Task: estimate the LDA result for a $\mathrm{F_{O}}$ center (next to 2 Cr, 1 Sc and 1 Zn) in orthorhombic ScZnCrO$_{4}$ (Imma, orthorhombic) (sublattice concentration 1/16) (remark: doubtful).
Answer: net spin magnetisation per cell 0.006 μB and max. atomic spin moment m$_{s}$ 2.402 μB

Task: estimate the HSE06 result for a $\mathrm{Va_{Fe}}^{0}$ center (site 1 of 2) in trigonal Sr$_{2}$LaFe$_{3}$O$_{9}$ (P$\bar{3}$m1, trigonal) (45 atoms per supercell).
Answer: net spin magnetisation per cell 31 μB and max. atomic spin moment m$_{s}$ 3.674 μB

Q: What does r2SCAN give for a $\mathrm{Cd_{In}}$ center in rhombohedral Zn$_{2}$InAl$_{3}$O$_{8}$ (R$\bar{3}$m, rhombohedral) (sublattice concentration 1/4)?
A: The net spin magnetisation per cell is 1 μB and the max. atomic spin moment m$_{s}$ is 0.116 μB.

Task: estimate the r2SCAN result for Zn substituting for In in a sheet of InCl3 (1 in 8).
Answer: net spin magnetisation per cell 1 μB and max. atomic spin moment m$_{s}$ 0.106 μB

Task: estimate the r2SCAN result for a $\mathrm{Ir_{Si}}$ center in orthorhombic Si$_{2}$CN$_{4}$ (Aea2, orthorhombic) (12.5% Ir doping).
Answer: net spin magnetisation per cell 1 μB and max. atomic spin moment m$_{s}$ 0.398 μB

Task: estimate the r2SCAN result for a $\mathrm{As_{Se}}$ center (site 3 of 3) in trigonal Mg$_{3}$Zn$_{5}$S$_{5}$Se$_{3}$ (P3m1, trigonal) (sublattice concentration 1/12) (remark: doubtful: the moment doesn't fit the electron count, so bands are partly filled on this k-mesh).
Answer: net spin magnetisation per cell 0.556 μB and max. atomic spin moment m$_{s}$ 0.160 μB

Q: What does r2SCAN+rVV10 give for a $\mathrm{P_{In}}^{0}$ center (site 1 of 3) in orthorhombic In$_{7}$AlP$_{8}$ (Fmm2, orthorhombic) (32 atoms per supercell)?
A: The net spin magnetisation per cell is 0.000 μB and the max. atomic spin moment m$_{s}$ is 0.000 μB.

Q: What does PBEsol give for Bi substituting for Si in KYSiS4 (P21) (1 in 4)?
A: The net spin magnetisation per cell is 1 μB and the max. atomic spin moment m$_{s}$ is 0.265 μB.

Q: What does WC give for a $\mathrm{Mo_{V}}$ center in monoclinic ScAgV$_{2}$O$_{7}$ (C2, monoclinic) (sublattice concentration 1/6)?
A: The net spin magnetisation per cell is 1 μB and the max. atomic spin moment m$_{s}$ is 0.573 μB.

Task: estimate the r2SCAN50 result for a $\mathrm{Va_{Cu}}^{0}$ center in cubic Gd$_{3}$Cu$_{3}$Sb$_{4}$ (I$\bar{4}$3d, cubic) (40 atoms per supercell) (remark: doubtful: the k-mesh, or the interpolation on it, may be too coarse).
Answer: net spin magnetisation per cell 85 μB

Task: estimate the optB88-vdW result for a $\mathrm{Ga_{Mo}}$ center in scheelite-type strontium molybdate (sublattice concentration 1/4).
Answer: net spin magnetisation per cell 3 μB and max. atomic spin moment m$_{s}$ 0.655 μB

Task: estimate the LDA+U result for a $\mathrm{Mn_{Al}}$ center (site 4 of 4) in kyanite (Al$_{2}$SiO$_{5}$) (sublattice concentration 1/8).
Answer: net spin magnetisation per cell 4 μB and max. atomic spin moment m$_{s}$ 3.764 μB

Q: What does r2SCAN give for a $\mathrm{Ag_{Ir}}$ center in tetragonal Ti$_{4}$MnIr (P4/mmm, tetragonal) (sublattice concentration 1/4) (remark: doubtful)?
A: The net spin magnetisation per cell is 4.982 μB.

Task: estimate the N12 result for a $\mathrm{Si_{Al}}$ center in tetragonal cesium pentafluoroaluminate (P4/mmm, tetragonal) (sublattice concentration 1/4) (remark: doubtful).
Answer: net spin magnetisation per cell 0.000 μB and max. atomic spin moment m$_{s}$ 0.000 μB

Q: What does r2SCAN+D3(BJ) give for Ir substituting for Sn in CaSnO3 (R-3) (1 in 8)?
A: The net spin magnetisation per cell is 1 μB.

Task: estimate the vdW-DF2 result for a $\mathrm{Te_{Al}}$ center in chalcopyrite copper aluminium diselenide (sublattice concentration 1/8) (remark: doubtful).
Answer: net spin magnetisation per cell 0.332 μB and max. atomic spin moment m$_{s}$ 0.064 μB

Q: What does r2SCAN give for a $\mathrm{Fe_{Pd}}^{0}$ center in tetragonal PdFeCl$_{4}$ (I$\bar{4}$, tetragonal) (24 atoms per supercell)?
A: The net spin magnetisation per cell is 20 μB and the max. atomic spin moment m$_{s}$ is 3.613 μB.

Task: estimate the r2SCAN result for In substituting for Ge in a sheet of GeS (1 in 16).
Answer: net spin magnetisation per cell 1 μB and max. atomic spin moment m$_{s}$ 0.215 μB

Q: What does B3LYP give for a $\mathrm{Cr_{Bi}}$ center (next to 3 Bi) in sulphotsumoite (Bi$_{3}$Te$_{2}$S) (sublattice concentration 1/18) (remark: doubtful: the moment doesn't fit the electron count, so bands are partly filled on this k-mesh)?
A: The net spin magnetisation per cell is 3.5 μB and the max. atomic spin moment m$_{s}$ is 3.851 μB.

Q: What does r2SCAN give for a $\mathrm{N_{O}}$ center (next to 3 Mg and 1 Zn) in orthorhombic MgZnO$_{2}$ (Pmc2$_{1}$, orthorhombic) (sublattice concentration 1/16)?
A: The net spin magnetisation per cell is 1 μB and the max. atomic spin moment m$_{s}$ is 0.616 μB.

Q: What does r2SCAN give for Hg substituting for Al (site 1 of 2) in InGaAl2S6 (R3) (1 in 6)?
A: The net spin magnetisation per cell is 1 μB and the max. atomic spin moment m$_{s}$ is 0.092 μB.

Task: estimate the HSE12 result for a $\mathrm{Va_{H}}^{0}$ center (10-fold site) in a sheet of LuH$_{2}$Br (32 atoms per supercell) (remark: doubtful).
Answer: net spin magnetisation per cell 0.500 μB and max. atomic spin moment m$_{s}$ 0.023 μB

Q: What does r2SCAN+rVV10 give for Br substituting for Se in HfZr2S4Se2 (P-3m1) (1 in 8) (remark: doubtful)?
A: The net spin magnetisation per cell is 0.162 μB and the max. atomic spin moment m$_{s}$ is 0.024 μB.

Task: estimate the optB88-vdW result for a $\mathrm{Va_{In}}^{0}$ center in cubic Rb$_{2}$LiInF$_{6}$ (Fm$\bar{3}$m, cubic) (40 atoms per supercell).
Answer: net spin magnetisation per cell 3 μB and max. atomic spin moment m$_{s}$ 0.373 μB